Task: estimate the r2SCAN meta-GGA result for tetragonal Al2HfGe (I4/mmm, #139).
Answer: modulus of rigidity (G) 73 GPa and modulus of elasticity in tension 182 GPa

Q: What does r2SCAN+rVV10 give for tetragonal ordered Hf0.5Zr4.5In (P4/mmm, #123)?
A: The modulus of rigidity (G) is 50 GPa and the modulus of elasticity in tension is 129 GPa.

Experimentally, Bi2O3 (β (tetragonal)) has a Young's modulus of 90 GPa (490 nm film on fused quartz, (021) oriented, nanoindentation).
Task: estimate the r2SCAN+rVV10 result for alpha-Bi2O3 (P21/c).
Answer: modulus of rigidity (G) 33 GPa and modulus of elasticity in tension 86 GPa

Task: estimate the r2SCAN+rVV10 result for rhombohedral NpO2F2 (R-3m, #166).
Answer: modulus of rigidity (G) 20 GPa and modulus of elasticity in tension 51 GPa